First-principles data

According to GLLB-SC, ordered Al$_{0.5}$Ga$_{0.5}$N [P3m1, #156] has a calculated smallest direct gap of 4.576 eV.